DFT results

When Lu7CmMo12O48 (space group P1) is calculated with DFT (r2SCAN), the formation energy is -2.69 eV/atom.